DFT results

amorphous InGaZnO4 (cooled at 270 K/ps), Ga atom (neighbours O at 1.82, 1.83, 1.83 and 1.90 Å; nearest metal Zn at 2.97 Å; 4.44 Å from the defect) at an O vacancy (charge +1; the missing O was bonded to 1 In and 3 Zn; nearest metals In at 1.6 Å, Zn at 1.9 Å, Zn at 2.3 Å, Zn at 2.4 Å and Ga at 3.6 Å); r²SCAN (remark: not checked against measurements; a learned potential made the glass; this method's Ga and In couplings were 30 to 70% too small in two measured radicals; the isotropic part lacks core polarization; this form is never the stable one in HSE06); A_iso(⁶⁹Ga) 66.9 MHz; smallest-magnitude principal component of the ⁶⁹Ga HFC tensor 61.9 MHz; ⁶⁹Ga hyperfine principal value (intermediate in magnitude) 62.1 MHz; principal ⁶⁹Ga HFCC (largest in magnitude) 76.7 MHz
amorphous ternary oxide containing indium and gallium in a mole ratio of 1 to 5, Ga atom (neighbours O at 1.77, 1.84 and 1.93 Å; nearest metal Ga at 2.82 Å; 1.97 Å from the defect) with the most spin in its sphere at an O vacancy (charge +1; the missing O was bonded to 1 In and 2 Ga; nearest metals Ga at 1.5 Å, Ga at 2.0 Å, In at 2.5 Å, Ga at 3.3 Å and Ga at 3.6 Å); LAK on r2SCAN geometries (remark: not checked against measurements; a learned potential made the glass; the isotropic part lacks core polarization; this form is never the stable one in HSE06); A_iso(⁶⁹Ga) 1233 MHz; smallest-magnitude principal component of the ⁶⁹Ga HFC tensor 1167 MHz; ⁶⁹Ga hyperfine principal value (intermediate in magnitude) 1168 MHz; principal ⁶⁹Ga HFCC (largest in magnitude) 1364 MHz